DFT results

Crystal, Case, Method, Remark, Binding energy (positive if bound) relative to 2 separate atoms of interstitial H 4.9 Å into the amorphous InGa3Zn2O8 (Fermi level at mid-gap of amorphous InGa3Zn2O8) [eV]
a Ga vacancy with added 2 H near the interface of amorphous HfO2 on amorphous InGa3Zn2O8, 3.0 Å into the amorphous InGa3Zn2O8 from interface 1, hybrid DFT (HSE06), one site in one model; includes a wider rearrangement of the stack; the passivant doesn't stay bonded at the defect; an unsure charge correction; not checked against measurements, 0.10